1. wurtzite aluminum nitride, Ga–S complex ($\mathrm{Ga_{Al}}$–$\mathrm{S_{N}}$), charge 0, spin 1/2, about Cs symmetry, nucleus: Al with 4 N at 1.87 to 1.90 Å, 4.93 Å from the atom with the most spin, mean of 2 alike: DFT-HSE06 ²⁷Al quadrupolar coupling constant 2.28 MHz, asymmetry of the EFG tensor 0.86, Voronoi atomic spin population ρ 0.009 electrons, l = 0 projected spin population in the atom's PAW sphere 0.004 electrons, integrated p spin density inside the atomic PAW sphere 0.003 electrons, integrated d spin density inside the atomic PAW sphere 0.001 electrons